Relaxed structures from a DFT study of Ba on Zr's site in ZrO2 (P21/c)

They can include metastable forms and reference structures, such as a clean host or a free molecule. Learned potentials proposed many of the starting structures, and made any amorphous part.

A periodic cell (BaO96Zr47, charge -2), relaxed in HSE06:
144
Lattice="-4.2917 -10.4497 -5.2508 4.2917 -10.4497 5.2508 -11.1685 5.2249 5.2802" pbc="T T T"
Zr -3.35 -10.227 -3.692
O -4.974 -9.127 -2.683
O -4.515 -6.592 -2.51
O -4.52 -11.797 -2.437
O -2.63 -14.775 -1.834
O -7.793 -9.562 -1.831
O -2.611 -9.558 -1.825
O -2.687 -4.439 -1.798
Zr -6.066 -10.672 -1.514
Zr -6.072 -5.45 -1.531
Zr -3.83 -13.283 -1.094
Zr -8.973 -8.058 -1.089
Zr -3.845 -8.072 -1.092
O -2.081 -17.409 -0.792
O -7.264 -12.177 -0.803
O -2.139 -12.156 -0.789
O -12.395 -6.952 -0.783
O -7.257 -6.961 -0.801
O -2.116 -6.979 -0.811
O -2.113 -2.056 -0.747
O -5.4 -14.393 -0.117
O -0.251 -14.371 -0.134
O -10.53 -9.183 -0.11
O -5.426 -9.192 -0.099
O -0.223 -9.186 -0.148
O -10.493 -3.956 -0.108
O -5.432 -3.979 -0.106
O -0.217 -4.006 -0.104
O -0.016 -19.395 0.122
O -10.073 -6.494 0.142
O -4.937 -6.508 0.11
O -4.948 -11.718 0.152
O -3.071 -13.959 0.804
O -8.218 -8.713 0.817
O -3.121 -8.723 0.79
O -13.181 -3.584 0.811
O -8.212 -3.467 0.836
O -3.135 -3.535 0.903
Zr -1.306 -18.055 1.119
Zr -6.506 -12.842 1.109
Zr -1.352 -12.849 1.097
Zr -11.645 -7.624 1.109
Zr -6.501 -7.623 1.104
Zr -1.385 -7.616 1.098
Zr -11.605 -2.392 1.139
Zr -6.492 -2.373 1.105
Zr -1.356 -2.439 1.115
Zr 0.861 -10.221 1.444
Zr -4.262 -15.441 1.547
Zr 0.918 -15.44 1.523
Zr -4.264 -10.239 1.544
Zr -9.389 -5.001 1.541
Zr -4.29 -5.027 1.539
Zr 0.915 -5.011 1.516
Zr -4.238 0.23 1.519
Zr -9.405 -10.228 1.554
O -2.557 -16.554 1.835
O -2.574 -11.367 1.835
O -7.686 -11.335 1.84
O -7.66 -6.079 1.799
O -2.558 -6.121 1.842
O -7.681 -0.859 1.829
O -2.52 -0.877 1.801
O -12.808 -6.138 1.881
O -0.94 -9.108 2.424
O -0.683 -14.355 2.492
O -5.81 -14.316 2.519
O -10.96 -9.079 2.527
O -5.835 -9.105 2.52
O -10.935 -3.878 2.536
O -5.827 -3.875 2.514
O -0.67 -3.905 2.515
O -5.816 1.353 2.512
O -0.228 -11.815 2.719
O -5.362 -6.588 2.738
O -5.36 -1.337 2.748
O -5.348 -17.02 2.774
O -5.371 -11.79 2.77
O -10.491 -11.698 2.797
O -10.478 -6.559 2.763
O -0.221 -6.556 2.75
O -10.494 -1.34 2.78
O 1.268 -9.462 3.272
O -3.496 -14.784 3.448
O -8.637 -9.57 3.437
O -8.642 0.911 3.432
O -8.61 -14.793 3.456
O -3.538 -9.596 3.457
O -8.636 -4.351 3.452
O -3.524 -4.373 3.466
Zr -6.906 -10.647 3.743
Zr -1.756 -10.644 3.699
Zr -12.066 -5.466 3.744
Zr -6.92 -5.448 3.732
Zr -1.797 -5.434 3.733
Zr -6.929 -0.202 3.724
Zr -6.918 -15.89 3.753
Zr -12.07 -10.654 3.766
Zr -12.088 -0.234 3.755
Zr -4.665 -13.263 4.171
Zr 0.452 -13.32 4.18
Zr -9.752 -13.24 4.192
Zr -9.82 -8.057 4.164
Zr -4.685 -8.056 4.162
Zr 0.417 -7.988 4.172
Zr -9.817 -2.829 4.178
Zr -4.688 -2.839 4.157
Zr -9.863 2.419 4.173
O -8.062 -7.021 4.371
O -8.106 -1.703 4.445
O -2.948 -12.174 4.46
O -8.076 -12.147 4.486
O -2.957 -6.971 4.451
O -6.244 -3.951 5.117
O -6.24 -9.176 5.152
O -1.104 -9.16 5.152
O -10.992 -6.513 5.349
O -5.778 -6.468 5.327
O -5.76 -11.701 5.395
O -0.625 -11.706 5.367
O -10.931 -11.636 5.399
O -0.673 -6.457 5.401
O -10.947 -1.293 5.403
O -5.779 -1.26 5.384
O -10.82 3.833 5.584
O 1.281 -8.756 6.02
O -3.902 -3.499 6.042
O -9.066 -8.752 6.054
O -3.933 -8.7 6.073
O -9.05 -3.479 6.055
O -9.024 1.671 6.057
Zr -7.349 -7.583 6.356
Zr -2.219 -7.609 6.373
Zr -7.333 -2.36 6.359
Zr -5.125 -10.204 6.809
O -8.641 -6.139 6.821
Zr -5.101 -5.007 6.787
O -8.542 -11.362 7.102
O -3.341 -6.068 7.074
O -8.542 -0.894 7.116
O -6.467 -3.686 7.692
O -6.726 -9.137 7.792
O -6.058 -6.673 7.875
Ba -7.869 -5.293 9.093

A periodic cell (BaO96Zr47, charge -1, net moment 1 μB), relaxed in HSE06:
144
Lattice="-4.2917 -10.4497 -5.2508 4.2917 -10.4497 5.2508 -11.1685 5.2249 5.2802" pbc="T T T"
Zr -3.353 -10.23 -3.712
O -4.962 -9.129 -2.683
O -4.495 -6.603 -2.498
O -4.515 -11.803 -2.449
O -2.633 -14.804 -1.813
O -7.778 -9.555 -1.833
O -2.603 -9.552 -1.838
O -2.674 -4.439 -1.804
Zr -6.057 -10.677 -1.513
Zr -6.062 -5.459 -1.527
Zr -3.831 -13.285 -1.093
Zr -8.966 -8.055 -1.084
Zr -3.828 -8.083 -1.083
O -2.036 -17.455 -0.807
O -7.259 -12.176 -0.802
O -2.14 -12.162 -0.79
O -7.245 -6.964 -0.795
O -2.104 -6.96 -0.797
O -12.401 -6.945 -0.78
O -2.11 -2.052 -0.761
O -0.21 -9.188 -0.196
O -5.398 -14.398 -0.113
O -0.237 -14.374 -0.139
O -10.526 -9.18 -0.102
O -5.388 -9.195 -0.091
O -10.485 -3.957 -0.111
O -5.429 -3.985 -0.101
O -0.214 -3.991 -0.107
O -0.015 -19.405 0.11
O -10.068 -6.495 0.137
O -4.923 -6.514 0.118
O -4.938 -11.724 0.151
O -3.069 -13.962 0.81
O -8.204 -8.719 0.816
O -3.053 -8.745 0.796
O -13.182 -3.582 0.806
O -8.206 -3.467 0.843
O -3.126 -3.54 0.896
Zr -1.259 -18.058 1.15
Zr -1.352 -12.873 1.098
Zr -6.504 -12.843 1.11
Zr -11.637 -7.627 1.103
Zr -6.489 -7.627 1.111
Zr -1.369 -7.566 1.065
Zr -11.6 -2.396 1.134
Zr -6.49 -2.378 1.121
Zr -1.357 -2.438 1.106
Zr 0.864 -10.278 1.328
Zr 0.936 -15.44 1.52
Zr -9.38 -5.008 1.538
Zr -4.295 -5.022 1.538
Zr 0.933 -4.997 1.517
Zr -4.242 0.225 1.537
Zr -4.254 -15.426 1.574
Zr -9.391 -10.233 1.55
Zr -4.236 -10.249 1.555
O -2.552 -16.572 1.829
O -7.673 -11.333 1.841
O -7.648 -6.085 1.806
O -2.551 -6.116 1.836
O -7.677 -0.857 1.836
O -2.52 -0.878 1.801
O -2.559 -11.386 1.858
O -12.814 -6.14 1.865
O -0.889 -9.223 2.339
O -0.681 -14.389 2.487
O -5.804 -14.311 2.527
O -10.958 -9.091 2.528
O -5.802 -9.109 2.526
O -10.922 -3.88 2.517
O -5.826 -3.873 2.524
O -0.662 -3.913 2.514
O -5.814 1.354 2.528
O -0.222 -11.869 2.705
O -10.478 -6.569 2.747
O -5.35 -6.587 2.747
O -5.351 -17.018 2.776
O -5.353 -11.787 2.774
O -10.478 -11.703 2.793
O -0.237 -6.602 2.762
O -10.486 -1.338 2.781
O -5.355 -1.33 2.752
O 0.932 -9.493 3.256
O -8.602 -14.778 3.449
O -8.624 -9.569 3.432
O -8.648 0.92 3.443
O -3.484 -14.784 3.454
O -3.479 -9.58 3.456
O -8.635 -4.361 3.463
O -3.522 -4.367 3.462
Zr -1.729 -10.69 3.735
Zr -6.894 -10.65 3.745
Zr -12.077 -5.472 3.713
Zr -6.91 -5.453 3.74
Zr -1.812 -5.419 3.729
Zr -12.069 -0.217 3.747
Zr -6.937 -0.193 3.731
Zr -6.918 -15.889 3.755
Zr -12.041 -10.642 3.757
Ba 3.126 -10.425 3.828
Zr -4.665 -13.262 4.178
Zr 0.46 -13.34 4.172
Zr -9.745 -13.246 4.19
Zr -9.805 -8.065 4.152
Zr -4.669 -8.061 4.163
Zr -9.804 -2.83 4.161
Zr -4.688 -2.833 4.169
Zr -9.884 2.457 4.171
Zr 0.432 -7.856 4.321
O -8.061 -7.014 4.38
O -2.938 -12.175 4.473
O -8.069 -12.143 4.485
O -2.946 -6.963 4.465
O -8.102 -1.711 4.452
O -6.249 -3.952 5.132
O -6.232 -9.176 5.154
O -1.1 -9.138 5.172
O -10.994 -6.529 5.318
O -5.773 -6.474 5.342
O -5.749 -11.704 5.395
O -0.616 -11.707 5.371
O -10.924 -11.638 5.406
O -0.666 -6.446 5.422
O -10.937 -1.279 5.403
O -5.777 -1.26 5.385
O -10.86 3.877 5.541
O 1.324 -8.777 6.013
O -3.907 -3.497 6.048
O -9.06 -8.744 6.054
O -3.933 -8.702 6.08
O -9.062 -3.483 6.084
O -9.039 1.694 6.072
Zr -7.339 -7.582 6.364
Zr -2.241 -7.614 6.395
Zr -7.329 -2.361 6.363
Zr -5.121 -10.207 6.816
O -8.644 -6.127 6.823
Zr -5.122 -5.003 6.808
O -8.529 -11.361 7.106
O -3.362 -6.076 7.089
O -8.532 -0.886 7.115
O -6.502 -3.697 7.719
O -6.719 -9.123 7.79
O -6.125 -6.625 7.908

A periodic cell (BaO96Zr47, charge +1, net moment 1 μB), relaxed in HSE06:
144
Lattice="-4.2917 -10.4497 -5.2508 4.2917 -10.4497 5.2508 -11.1685 5.2249 5.2802" pbc="T T T"
Zr -3.377 -10.243 -3.731
O -4.918 -9.105 -2.76
O -4.478 -11.8 -2.539
O -4.48 -6.559 -2.487
O -2.604 -14.793 -1.845
O -2.638 -9.602 -1.795
O -7.761 -9.538 -1.837
O -2.641 -4.297 -1.822
Zr -6.077 -10.686 -1.582
Zr -6.017 -5.435 -1.511
Zr -3.778 -13.296 -1.133
Zr -8.97 -8.077 -1.063
Zr -3.785 -8.053 -1.122
O -2.051 -12.236 -0.879
O -2.07 -17.359 -0.768
O -7.3 -12.15 -0.763
O -12.406 -6.975 -0.779
O -7.268 -6.906 -0.76
O -2.088 -6.939 -0.818
O -5.37 -9.187 -0.198
O -0.196 -19.633 -0.122
O -5.385 -14.374 -0.116
O -0.22 -14.4 -0.113
O -10.511 -9.196 -0.081
O -0.242 -9.177 -0.122
O -10.608 -3.995 -0.09
O -5.371 -3.989 -0.073
O -0.226 -3.952 -0.118
O -4.971 -11.769 0.011
O -10.081 -6.513 0.137
O -4.915 -6.498 0.136
O -4.927 -1.339 0.256
O -3.045 -13.962 0.788
O -8.148 -8.754 0.819
O -3.05 -8.714 0.807
O -8.281 -3.495 0.84
O -3.039 -3.519 0.815
O -13.374 -3.464 0.87
Zr -1.317 -18.067 1.116
Zr -6.51 -12.862 1.097
Zr -1.308 -12.822 1.103
Zr -11.645 -7.625 1.131
Zr -1.312 -7.594 1.098
Zr -6.52 -7.529 1.066
Zr -1.333 -2.403 1.084
Zr -4.231 -10.331 1.224
Zr -6.474 -2.482 1.165
Zr -11.669 -2.384 1.162
Zr -4.212 -15.428 1.522
Zr 0.891 -15.434 1.547
Zr -9.445 -5.002 1.543
Zr -4.197 -4.999 1.542
Zr 0.92 -5.013 1.527
Zr -4.23 0.22 1.537
O -2.594 -11.329 1.556
Zr -9.388 -10.246 1.564
Zr 0.858 -10.227 1.56
O -7.656 -0.892 1.727
O -12.808 -6.093 1.823
O -7.703 -6.09 1.839
O -2.514 -6.113 1.85
O -2.534 -0.919 1.842
O -2.536 -16.572 1.876
O -7.678 -11.361 1.886
O -5.843 -9.27 2.416
O -5.836 -14.378 2.522
O -0.699 -14.351 2.526
O -10.939 -9.103 2.537
O -0.571 -8.962 2.49
O -10.984 -3.867 2.541
O -5.813 -3.91 2.537
O -0.652 -3.877 2.511
O -5.815 1.332 2.573
O -5.334 -11.842 2.723
O -0.144 -11.835 2.659
O -5.346 -17.032 2.776
O -10.491 -11.777 2.79
O -10.497 -6.57 2.761
O -5.419 -6.617 2.797
O -0.169 -6.497 2.769
O -5.389 -1.365 2.814
O -10.509 -1.32 2.756
O -4.559 -9.304 3.078
O 1.694 -9.534 3.419
O -8.666 -4.329 3.439
O -8.62 0.905 3.387
O -8.642 -14.783 3.478
O -3.492 -14.77 3.488
O -8.602 -9.553 3.461
O -3.497 -4.366 3.468
Zr -6.952 -15.943 3.741
Zr -6.992 -5.406 3.747
Zr -1.716 -5.405 3.733
Zr -12.102 -0.185 3.75
Zr -6.915 -0.221 3.742
Zr -12.051 -10.657 3.759
Zr -6.935 -10.71 3.781
Zr -12.067 -5.454 3.756
Ba -2.194 -10.401 3.883
Zr -4.832 -13.354 4.154
Zr -9.847 -13.264 4.204
Zr 0.411 -13.201 4.152
Zr -9.832 -8.046 4.174
Zr 0.543 -8.032 4.165
Zr -9.851 -2.821 4.19
Zr -4.691 -2.833 4.188
Zr -9.84 2.391 4.178
O -2.853 -12.689 4.254
O -8.122 -1.71 4.449
O -8.094 -12.188 4.496
O 2.171 -12.154 4.466
Zr -4.72 -7.724 4.461
O -2.868 -7.01 4.45
O -8.107 -6.948 4.487
O -6.238 -9.126 5.19
O -6.257 -3.94 5.159
O -0.909 -8.982 5.336
O -10.911 -11.71 5.411
O -5.756 -11.722 5.364
O -10.928 -6.481 5.361
O -0.608 -6.412 5.401
O -10.934 -1.26 5.395
O -5.797 -1.27 5.416
O -10.937 3.949 5.393
O -5.847 -6.41 5.469
O -3.782 -8.83 5.955
O 1.383 -8.797 6.041
O -9.094 -8.708 6.087
O -9.069 -3.5 6.053
O -3.923 -3.502 6.091
O -9.056 1.711 6.06
Zr -7.431 -7.613 6.429
Zr -2.089 -7.606 6.419
Zr -7.375 -2.39 6.369
Zr -5.112 -10.23 6.8
Zr -5.124 -4.948 6.871
O -8.542 -11.303 7.1
O -3.432 -6.152 7.088
O -8.548 -6.083 7.117
O -8.532 -0.889 7.11
O -6.678 -9.093 7.795
O -6.676 -3.849 7.802
O -6.229 -6.561 8.046
Zr -7.796 -5.438 9.021

A periodic cell (BaO96Zr47, charge +2, net moment 2 μB), relaxed in HSE06:
144
Lattice="-4.2917 -10.4497 -5.2508 4.2917 -10.4497 5.2508 -11.1685 5.2249 5.2802" pbc="T T T"
Zr -3.324 -10.168 -3.711
O -4.944 -9.118 -2.691
O -4.516 -6.593 -2.5
O -4.438 -11.772 -2.384
O -7.766 -9.537 -1.862
O -2.698 -4.339 -1.856
O -2.611 -14.81 -1.809
O -2.583 -9.512 -1.845
Zr -6.065 -10.658 -1.484
Zr -6.123 -5.533 -1.543
Zr -9 -8.076 -1.096
Zr -3.835 -8.072 -1.086
Zr -3.804 -13.31 -1.036
O -2.079 -17.435 -0.79
O -2.138 -12.16 -0.782
O -7.275 -12.136 -0.757
O -7.302 -6.959 -0.754
O -12.409 -6.94 -0.761
O -2.142 -6.907 -0.787
O -2.327 -2.232 -0.405
O -0.25 -9.146 -0.2
O -5.407 -14.413 -0.102
O -0.231 -14.377 -0.134
O -10.54 -9.186 -0.101
O -5.385 -9.198 -0.086
O -10.501 -3.957 -0.106
O -5.364 -4.031 -0.074
O -0.2 -3.95 -0.089
O -0.075 -19.466 0.039
O -10.073 -6.504 0.142
O -4.969 -6.547 0.121
O -4.942 -11.736 0.178
O -2.872 -3.205 0.545
O -3.066 -13.984 0.817
O -8.194 -8.787 0.768
O -3.06 -8.717 0.812
O -13.219 -3.556 0.789
O -8.179 -3.526 0.812
Zr -1.277 -18.082 1.127
Zr -6.511 -12.845 1.124
Zr -1.382 -12.848 1.066
Zr -6.532 -7.668 1.111
Zr -11.633 -7.623 1.118
Zr -1.392 -7.537 1.053
Zr -11.61 -2.385 1.131
Zr -6.51 -2.378 1.123
Zr 0.788 -10.192 1.283
Zr -1.082 -2.359 1.308
Zr 0.936 -15.463 1.504
Zr -9.393 -5.017 1.541
Zr 0.96 -5.023 1.521
Zr -4.212 0.2 1.534
Zr -4.278 -15.451 1.578
Zr -9.405 -10.236 1.555
Zr -4.245 -10.247 1.553
Zr -4.372 -5.121 1.572
O -2.554 -6.008 1.767
O -7.683 -0.894 1.843
O -2.598 -16.64 1.854
O -7.709 -11.371 1.885
O -2.549 -11.362 1.853
O -7.701 -6.184 1.925
O -12.823 -6.132 1.867
O -2.451 -0.888 1.853
O -0.847 -9.198 2.352
O -0.761 -14.402 2.459
O -5.811 -14.321 2.532
O -10.965 -9.113 2.537
O -5.792 -9.083 2.537
O -10.926 -3.886 2.511
O -5.838 -3.891 2.524
O -5.808 1.333 2.512
O -0.605 -3.898 2.564
O -0.205 -11.857 2.676
O -5.322 -6.528 2.729
O -5.344 -1.342 2.743
O -5.377 -17.025 2.772
O -5.361 -11.782 2.781
O -10.486 -11.735 2.784
O -10.493 -6.581 2.756
O -0.284 -6.58 2.759
O -10.506 -1.329 2.778
O 1 -9.497 3.229
O -3.438 -4.208 3.261
O -8.611 -14.767 3.42
O -3.487 -14.797 3.44
O -8.581 -9.464 3.402
O -8.622 -4.309 3.436
O -8.622 0.909 3.426
O -3.475 -9.579 3.46
Zr -6.917 -10.671 3.743
Zr -1.759 -10.668 3.744
Zr -12.083 -5.46 3.696
Zr -1.813 -5.397 3.725
Zr -6.914 -0.21 3.74
Zr -6.93 -15.893 3.757
Zr -12.055 -10.666 3.758
Ba 3.1 -10.586 3.826
Zr -6.926 -5.39 3.757
Zr -12.095 -0.191 3.755
Zr 0.207 -13.385 4.007
Zr -9.81 -2.798 4.143
Zr -9.782 -13.265 4.171
Zr -4.675 -13.284 4.17
Zr -9.863 -8.085 4.172
Zr -4.652 -8.063 4.164
Zr -4.67 -2.814 4.168
Zr -9.824 2.401 4.169
Zr 0.415 -7.872 4.304
O -2.975 -6.909 4.441
O -2.923 -12.206 4.457
O -8.111 -12.113 4.51
O -8.109 -1.698 4.464
O -8.218 -6.824 4.609
O -6.24 -3.944 5.133
O -6.24 -9.174 5.154
O -1.106 -9.15 5.157
O -0.629 -11.735 5.346
O -11.01 -6.496 5.321
O -5.788 -6.5 5.312
O -10.944 -11.668 5.401
O -5.755 -11.715 5.397
O -0.68 -6.467 5.418
O -10.953 -1.261 5.395
O -5.777 -1.268 5.384
O -10.846 3.896 5.548
O -9.034 -8.785 6.037
O 1.331 -8.83 5.966
O -3.885 -3.564 5.994
O -3.932 -8.72 6.053
O -9.077 -3.499 6.051
O -9.032 1.683 6.077
Zr -7.247 -7.698 6.354
Zr -2.24 -7.622 6.396
Zr -7.328 -2.381 6.365
O -8.605 -6.141 6.703
Zr -5.102 -10.245 6.812
Zr -5.128 -5.016 6.81
O -8.554 -11.369 7.137
O -3.397 -6.118 7.105
O -8.545 -0.924 7.127
O -6.571 -3.765 7.73
O -6.701 -9.167 7.796
O -6.162 -6.681 7.904

A periodic cell (BaO96Zr47, charge +1, net moment 1 μB), relaxed in HSE06:
144
Lattice="-4.2917 -10.4497 -5.2508 4.2917 -10.4497 5.2508 -11.1685 5.2249 5.2802" pbc="T T T"
Zr -3.31 -10.161 -3.696
O -4.944 -9.115 -2.679
O -4.513 -6.589 -2.504
O -4.441 -11.772 -2.376
O -2.708 -4.336 -1.858
O -2.612 -14.809 -1.806
O -7.781 -9.553 -1.846
O -2.577 -9.511 -1.834
Zr -6.069 -10.658 -1.481
Zr -6.123 -5.528 -1.545
Zr -9.005 -8.071 -1.099
Zr -3.832 -8.066 -1.081
Zr -3.801 -13.306 -1.033
O -2.065 -17.437 -0.796
O -7.274 -12.15 -0.777
O -2.135 -12.149 -0.784
O -7.278 -6.994 -0.795
O -12.407 -6.933 -0.766
O -2.131 -6.909 -0.797
O -2.335 -2.248 -0.39
O -0.226 -9.151 -0.198
O -5.405 -14.413 -0.106
O -0.239 -14.372 -0.141
O -10.546 -9.187 -0.111
O -5.389 -9.194 -0.081
O -10.496 -3.953 -0.111
O -5.371 -4.026 -0.082
O -0.204 -3.943 -0.088
O -0.048 -19.437 0.073
O -10.069 -6.499 0.129
O -4.962 -6.54 0.115
O -4.948 -11.731 0.176
O -2.881 -3.214 0.564
O -3.07 -13.97 0.823
O -8.217 -8.75 0.794
O -3.062 -8.711 0.81
O -13.2 -3.556 0.797
O -8.2 -3.476 0.827
Zr -1.374 -7.552 1.047
Zr -1.269 -18.072 1.131
Zr -6.518 -12.845 1.115
Zr -1.372 -12.841 1.055
Zr -6.534 -7.657 1.105
Zr -11.634 -7.617 1.112
Zr -11.606 -2.373 1.132
Zr -6.518 -2.358 1.127
Zr 0.874 -10.251 1.314
Zr -1.083 -2.36 1.315
Zr 0.929 -15.446 1.491
Zr -9.407 -10.246 1.547
Zr -9.39 -5.005 1.524
Zr 0.967 -5.017 1.516
Zr -4.219 0.207 1.536
Zr -4.28 -15.443 1.575
Zr -4.251 -10.241 1.557
Zr -4.375 -5.115 1.573
O -2.59 -16.616 1.84
O -2.561 -11.355 1.845
O -7.65 -6.092 1.811
O -2.552 -6.015 1.763
O -7.689 -0.862 1.83
O -2.446 -0.874 1.845
O -7.695 -11.36 1.857
O -12.812 -6.124 1.873
O -0.86 -9.209 2.344
O -0.765 -14.4 2.455
O -5.81 -14.312 2.528
O -10.963 -9.1 2.523
O -5.811 -9.077 2.538
O -10.926 -3.868 2.508
O -5.829 -3.873 2.516
O -5.809 1.346 2.51
O -0.603 -3.898 2.565
O -0.24 -11.866 2.679
O -10.477 -6.565 2.737
O -5.322 -6.532 2.727
O -5.353 -1.329 2.74
O -5.371 -17.018 2.766
O -5.361 -11.775 2.781
O -10.486 -11.733 2.779
O -0.28 -6.585 2.757
O -10.512 -1.311 2.781
O 0.973 -9.498 3.249
O -3.44 -4.215 3.262
O -8.605 -14.757 3.425
O -8.623 -9.553 3.41
O -8.646 -4.342 3.448
O -8.641 0.925 3.425
O -3.497 -14.803 3.454
O -3.49 -9.569 3.463
Zr -6.916 -10.659 3.748
Zr -1.762 -10.654 3.735
Zr -12.059 -5.449 3.707
Zr -6.951 -5.432 3.746
Zr -1.819 -5.405 3.719
Zr -12.096 -0.174 3.747
Zr -6.933 -0.202 3.731
Zr -6.93 -15.885 3.751
Zr -12.042 -10.651 3.757
Ba 3.075 -10.566 3.9
Zr 0.202 -13.38 4.006
Zr -9.812 -8.068 4.141
Zr -9.817 -2.804 4.147
Zr -9.776 -13.258 4.174
Zr -4.676 -13.267 4.169
Zr -4.687 -8.059 4.181
Zr -4.687 -2.822 4.164
Zr -9.841 2.427 4.156
Zr 0.422 -7.864 4.306
O -2.918 -12.203 4.448
O -8.085 -6.985 4.398
O -2.985 -6.904 4.443
O -8.095 -12.128 4.5
O -8.111 -1.699 4.452
O -6.254 -3.949 5.13
O -6.243 -9.179 5.16
O -1.106 -9.14 5.16
O -0.627 -11.723 5.347
O -10.988 -6.504 5.305
O -5.792 -6.477 5.336
O -10.936 -11.655 5.396
O -5.753 -11.708 5.398
O -0.68 -6.459 5.414
O -10.946 -1.255 5.394
O -5.78 -1.272 5.376
O -10.836 3.895 5.57
O -9.058 -8.762 6.024
O 1.331 -8.815 5.982
O -3.895 -3.555 5.992
O -3.934 -8.707 6.057
O -9.058 -3.498 6.054
O -9.035 1.694 6.078
Zr -7.352 -7.59 6.357
Zr -2.245 -7.611 6.389
Zr -7.326 -2.387 6.363
Zr -5.137 -10.207 6.806
Zr -5.144 -5.015 6.819
O -8.683 -6.178 6.9
O -8.552 -11.348 7.121
O -3.39 -6.102 7.102
O -8.538 -0.911 7.118
O -6.573 -3.755 7.744
O -6.729 -9.123 7.792
O -6.146 -6.641 7.925

A periodic cell (BaO96Zr47, charge +2, net moment 2 μB), relaxed in HSE06:
144
Lattice="-4.2917 -10.4497 -5.2508 4.2917 -10.4497 5.2508 -11.1685 5.2249 5.2802" pbc="T T T"
Zr -3.391 -10.243 -3.738
O -4.962 -9.089 -2.779
O -4.488 -11.796 -2.545
O -4.48 -6.552 -2.502
O -2.601 -14.783 -1.858
O -7.784 -9.575 -1.808
O -2.662 -9.599 -1.812
O -2.637 -4.286 -1.827
Zr -6.076 -10.69 -1.566
Zr -6.027 -5.433 -1.51
Zr -3.782 -13.293 -1.137
Zr -8.973 -8.085 -1.064
Zr -3.795 -8.053 -1.123
O -2.073 -12.211 -0.86
O -2.065 -17.361 -0.752
O -7.3 -12.166 -0.768
O -12.407 -6.974 -0.788
O -7.271 -6.91 -0.767
O -2.099 -6.934 -0.831
O -5.373 -9.189 -0.199
O -0.239 -19.614 -0.12
O -5.387 -14.372 -0.123
O -0.218 -14.391 -0.117
O -10.518 -9.198 -0.082
O -0.249 -9.175 -0.139
O -10.617 -3.998 -0.098
O -5.382 -3.995 -0.078
O -0.231 -3.941 -0.127
O -4.971 -11.771 0.014
O -10.085 -6.516 0.131
O -4.918 -6.5 0.127
O -4.952 -1.363 0.265
O -3.04 -13.969 0.778
O -8.156 -8.749 0.822
O -3.049 -8.72 0.793
O -8.294 -3.508 0.827
O -3.048 -3.515 0.818
O -13.396 -3.463 0.859
Zr -1.26 -18.005 1.128
Zr -6.514 -12.863 1.097
Zr -1.314 -12.814 1.108
Zr -11.65 -7.623 1.124
Zr -1.325 -7.586 1.067
Zr -6.523 -7.534 1.065
Zr -1.332 -2.41 1.074
Zr -4.228 -10.336 1.23
Zr -6.509 -2.511 1.162
Zr -11.677 -2.385 1.153
Zr -4.217 -15.422 1.509
Zr 0.906 -15.408 1.545
Zr 0.864 -10.233 1.536
Zr -9.455 -5.011 1.54
Zr -4.203 -5.006 1.537
Zr 0.921 -5.002 1.508
O -2.599 -11.331 1.606
Zr -9.39 -10.248 1.561
Zr -4.283 0.086 1.617
O -7.66 -0.905 1.733
O -12.823 -6.096 1.818
O -7.704 -6.092 1.834
O -2.514 -6.11 1.841
O -2.539 -0.924 1.849
O -2.546 -16.598 1.867
O -7.683 -11.359 1.879
O -5.83 -9.277 2.417
O -5.837 -14.387 2.513
O -0.701 -14.348 2.524
O -10.946 -9.105 2.535
O -0.562 -8.947 2.466
O -10.993 -3.869 2.529
O -5.814 -3.915 2.538
O -0.654 -3.879 2.504
O -5.834 1.32 2.565
O -5.349 -11.85 2.718
O -0.139 -11.828 2.664
O -0.164 -6.485 2.743
O -10.51 -1.322 2.743
O -5.342 -17.036 2.771
O -10.5 -11.776 2.793
O -10.509 -6.57 2.756
O -5.414 -6.625 2.791
O -5.398 -1.374 2.825
O -4.546 -9.316 3.082
O 1.708 -9.506 3.394
O -8.666 -4.327 3.428
O -8.627 0.906 3.378
O -8.647 -14.793 3.472
O -3.484 -14.755 3.47
O -8.606 -9.552 3.459
O -3.51 -4.394 3.482
Zr -6.95 -15.943 3.74
Zr -12.046 -10.636 3.747
Zr -12.08 -5.45 3.747
Zr -6.993 -5.411 3.739
Zr -1.723 -5.401 3.727
Zr -12.095 -0.184 3.737
Zr -6.94 -10.711 3.775
Zr -6.938 -0.218 3.755
Ba -2.139 -10.367 3.898
Zr 0.574 -7.976 4.047
Zr -4.841 -13.353 4.145
Zr 0.409 -13.207 4.149
Zr -9.848 -13.272 4.192
Zr -9.832 -8.041 4.168
Zr -9.855 -2.824 4.176
Zr -4.696 -2.849 4.203
Zr -9.842 2.396 4.166
O -2.874 -12.66 4.264
O -2.819 -7.068 4.426
O -8.104 -12.192 4.487
O 2.157 -12.14 4.47
Zr -4.701 -7.728 4.454
O -8.107 -6.945 4.483
O -8.133 -1.707 4.454
O -6.218 -9.121 5.185
O -6.263 -3.947 5.163
O -10.916 -11.696 5.418
O -5.766 -11.725 5.358
O -0.712 -8.966 5.385
O -10.936 -6.479 5.356
O -0.603 -6.406 5.382
O -10.941 -1.251 5.376
O -5.805 -1.276 5.419
O -10.943 3.957 5.382
O -5.833 -6.416 5.459
O -3.742 -8.852 5.936
O -9.075 -3.504 6.041
O -9.053 1.707 6.045
O 1.327 -8.868 6.061
O -9.086 -8.7 6.078
O -3.927 -3.507 6.094
Zr -7.419 -7.612 6.418
Zr -2.082 -7.591 6.428
Zr -7.381 -2.393 6.369
Zr -5.108 -10.234 6.788
Zr -5.131 -4.954 6.865
O -8.546 -11.3 7.093
O -3.423 -6.164 7.069
O -8.547 -6.086 7.112
O -8.55 -0.904 7.121
O -6.677 -9.094 7.785
O -6.676 -3.852 7.801
O -6.229 -6.559 8.036
Zr -7.8 -5.44 9.01
